La3AlSe6 in Cmc21 was studied in DFT (r2SCAN), where its net magnetic moment μ equals 0.00 μB per atom.